orthorhombic ZnMg2Y (space group Cmcm) by r2SCAN → distance between the nearest magnesium and zinc atoms 2.77 angstrom, distance between the nearest yttrium and zinc atoms 3.07 angstrom
FeGeOTe (space group P4/nmm) by r2SCAN → mean Fe Bader volume 10.7 Å^3, mean Ge Bader volume 19.4 Å^3, mean O Bader volume 13.1 Å^3, mean Te Bader volume 29.9 Å^3
trigonal SnPuRbCl6 (space group P312) by r²SCAN+U → net magnetization 0.56 μ_B/atom
EuYTl2 (space group P4/mmm) by r2SCAN → formation energy per atom -0.51 eV per atom
tetragonal Pt2YCa2 (space group P4/mbm) by r2SCAN → modulus of rigidity (G) 28.5 GPa, modulus of elasticity in tension 75.4 GPa, Poisson's ratio ν 0.32, volumetric mass density 7.65 g/cm³, bulk modulus under hydrostatic loading 68.1 GPa, universal anisotropy index (5G_V/G_R + K_V/K_R − 6) 0.27
orthorhombic NaKS3 (space group Cmc21) by r²SCAN+rVV10 shifted to the HSE06 gap → refractive index along the a axis at 589 nm 2.41, n (E ∥ b, λ = 589 nm) 1.83, n (E ∥ c, λ = 589 nm) 2.13
cubic CeSr6O8 (space group Fm-3m) by r2SCAN → distance between the nearest cerium and oxygen atoms 2.26 angstrom, distance between the nearest strontium and oxygen atoms 2.57 angstrom
tetragonal RuNb2B2 (space group P4/mbm) by r2SCAN → reflectance at a wavelength of 450 nm 50 %, reflectance at a wavelength of 550 nm 53 %, reflectance at a wavelength of 633 nm 58 %, reflectance at a wavelength of 650 nm 58 %
ZrRhPdZn (space group I-4m2) by r2SCAN → calculated band gap 0.00 eV
monoclinic Ir2EuBa3O9 (space group C2/c) by r2SCAN → volume 14.9 Å3/atom
triclinic AlCdBr4 (space group P-1) by HSE06 → calculated band gap 3.50 eV
monoclinic YTlP2S6 (space group P21) by r2SCAN → C11 56.7 GPa, C12 17.7 GPa, C13 15.1 GPa, C22 46.3 GPa, C23 17.0 GPa, C33 31.7 GPa
trigonal MgLiNaSe2 (space group P3m1) by r2SCAN → conduction-band effective mass 0.24 m_e
tetragonal Rh5Mg2B2Sb (space group P4/mbm) by r2SCAN → formation energy per atom -0.59 eV per atom
rhombohedral PdSrBaSi (space group R3m) by r²SCAN+rVV10 → magnitude of C_Q(Sr) 0.680 MHz, maximum strontium nuclear quadrupole resonance (NQR) frequency 0.113 MHz, electric field gradient V_zz at Pd 11.3 ×10²¹ V/m², η_Q(Pd) 0.00, magnitude of C_Q(Pd) 180 MHz, maximum palladium nuclear quadrupole resonance (NQR) frequency 54.0 MHz
Ti2MoAl2 (space group C2/m) by r2SCAN → electric field gradient V_zz at Ti -2.41 ×10²¹ V/m², η_Q(Ti) 0.95, magnitude of C_Q(Ti) 14.4 MHz, maximum titanium nuclear quadrupole resonance (NQR) frequency 2.78 MHz, electric field gradient V_zz at Mo -7.76 ×10²¹ V/m², η_Q(Mo) 0.61
C11H11N5O7 (space group Cc) by r²SCAN+rVV10 → formation energy per atom -0.18 eV per atom
monoclinic VAg2F6 (space group P21/c) by r²SCAN+U → energy above the ground-state hull 7 meV atom⁻¹, volumetric mass density 5.16 g/cm³
monoclinic SrMg3P4O14 (space group P21/c) by r2SCAN → incompressibility 94 GPa
tetragonal Co5NbTi4 (space group P4/mmm) by r2SCAN → DOS at the Fermi level 0.60 per eV per atom
monoclinic CrPd2Te6 (space group C2/m) by r²SCAN+rVV10 → ρλ product along the least favorable axis 50.6 ×10⁻¹⁶ Ω m², spin polarisation of the current 11 %
tetragonal Ru4FeTi3 (space group P4/mmm) by r2SCAN → calculated band gap 0.00 eV
monoclinic Al8W3 (space group C2/m) by r2SCAN → reflectance at a wavelength of 450 nm 52 %, reflectance at a wavelength of 550 nm 50 %, reflectance at a wavelength of 633 nm 48 %, reflectance at a wavelength of 650 nm 48 %
Sr2MnO3Br (space group P4/nmm) by r²SCAN+U+rVV10 → Sr-4d N(E_F) per eV per Sr atom 0.007, Mn-3d N(E_F) per eV per Mn atom 0.33, O-2p N(E_F) per eV per O atom 0.16, Br-4p N(E_F) per eV per Br atom 0.013
orthorhombic Sn4Se3S (space group Pmn21) by r²SCAN+rVV10 → VB1–VB2 splitting 0.00 eV
rhombohedral SnRu2CoSc4 (space group R-3m) by r2SCAN → magnitude of the Co spin magnetic moment with spin-orbit coupling 1.45 Bohr magnetons, magnitude of the Ru spin magnetic moment with spin-orbit coupling 0.29 Bohr magnetons
tetragonal GaAuY2 (space group P4/mmm) by r2SCAN → Y 4d electron count per atom (filled states) 2.1, band center ε_4d − E_F of occupied Y states -2.44 eV, Au 5d electron count per atom (filled states) 9.6, band center ε_5d − E_F of occupied Au states -5.06 eV, Ga 4s electron count per atom (filled states) 1.2, band center ε_4s − E_F of occupied Ga states -6.29 eV
rhombohedral Al2Cu7Ca3 (space group R-3m) by r2SCAN → mean Ca Bader volume 13.6 Å^3, mean Cu Bader volume 19.2 Å^3, mean Al Bader volume 11.3 Å^3
tetragonal Zn4Ni15Ta (space group P4/mmm) by r2SCAN → ρλ product along the least favorable axis 35.5 ×10⁻¹⁶ Ω m², spin polarisation of the current 19 %
CrAlSi (space group Fdd2) by r2SCAN → mean Cr Bader volume 13.5 Å^3, mean Al Bader volume 6.3 Å^3, mean Si Bader volume 18.3 Å^3
Zr3MoRh2 (space group P-3m1) by r2SCAN → bare conduction-electron plasma energy E_p 3.59 eV, lowest principal unscreened plasma frequency 3.27 eV, position of the lowest plasmon resonance 12.05 eV, −ε′/ε″ (633 nm) 0.09, solar absorptance α_s (opaque) 39 %, luminous transmittance T_lum for a 10 nm thin film 20 %
tetragonal bismuth zinc titanate (space group I4mm) by r2SCAN → Ti 3d electron count per atom (filled states) 2.0, mean energy of the filled titanium 3d states measured from the valence band edge -3.53 eV, O 2p electron count per atom (filled states) 5.0, mean energy of the filled oxygen 2p states measured from the valence band edge -2.88 eV